Calculated properties

At the DFT-PBEsol level, tetragonal Sr₂TaNbN₂O₄ (P4cc, no. 103) (at 5 GPa) shows a volume of 12.6 Å³/atom.